Calculated properties

Crystal & Space group & Theory & Remark & Energy of formation [eV per atom] \\
\hline
Al4B2N4AsP & Cm & mBEEF & doubtful: it includes the strain energy of another functional's geometry & -0.89 \\